Calculated properties

| compound | space group | system | method | remark | highest zone-center phonon frequency [cm-1] |
|---|---|---|---|---|---|
| tetragonal Ta4Au | #87 | - | HISS | without LO-TO splitting | 192 |
| monoclinic MoCu2 | #15 | - | GGA-PBEsol | without LO-TO splitting | 267 |
| orthorhombic SrMg2Ti2O7 | #44 | under 12 GPa | r²SCAN | without LO-TO splitting | 849 |
| hexagonal SrHgSi | #194 | - | PET-OMat-S (machine-learned potential) | without LO-TO splitting | 254 |